Calculated properties

When PtSbAs in P2_13, #198 is calculated with r2SCAN, the volume is 20 Å³/atom.
We ran HSE06 on Ca3Ga2P4 in C2/c and found that its calculated least direct gap is 1.79 eV.
When BaFe4InO7 in Imm2, #44 is calculated with r2SCAN+U, the volume is 14 Å³/atom.
We ran r2SCAN on Sr5IrPbGe in Fmmm, #69 and found that its density is 5.64 g/cm³, its cohesive energy is 3.41 eV/atom and its states at Fermi level is 0.167 per eV per atom.
When Rb2CuSb in Cmcm is calculated with mBJ, the calculated band gap in mBJ is 1.90 eV.
When RaB2O3F2 in P31m, #157 is calculated with HSE06, the calculated least direct gap is 8.29 eV and the density is 5.98 g/cm³.
We ran PBE on Bi4MnS7 in C2/m, #12 and found that its largest atomic moment is 4.11 μB, its magnetisation is 0.00 T and its lead of parallel spins over the best other order is -31 meV per magnetic atom.
We ran r2SCAN+rVV10 on Li2InAlSe4 in Pc, #7 and found that its magnetic moment is 0.0 μB/atom.
We ran PBE on LaU2Se4 in I-42d, #122 and found that its largest atomic moment is 2.66 μB, its magnetisation is 0.47 T, its size of the spin polarisation at Fermi level is 89 % and its lead of parallel spins over the best other order is 34 meV per magnetic atom.
When OsBi4Br2 in I4/m is calculated with PBE, the volume is 37 Å³/atom.
When TaNCl in P21/m is calculated with r2SCAN+rVV10, the magnetic moment is 0.0 μB/atom.
We ran r2SCAN+D3 on MgF2·4H2O in P2_1/c, #14 and found that its volume is 8 Å³/atom.